Computed values

Compound & Case & Functional & Remark & Total spin moment in charge state -2 [μ_B] & Shortest bond length of the C atom, to O, charge state -2 [Å] & Intrinsic atomic orbital (IAO) partial charge of C in charge state -2 [e] \\
\hline
interstitial C near the interface of Al2O3 on 4H-SiC(0001) & 4.4 Å into the amorphous Al2O3 from interface 2, the C face, (000-1), of 4H-SiC against Al2O3, bonded to 1 Al + 2 O at charge +2, bonded to 3 Al + 1 O at charge -2 & DFT-HSE06 & one site in one model; the defect moves or rebonds away from this site & 0.00 & 1.583 & -0.77 \\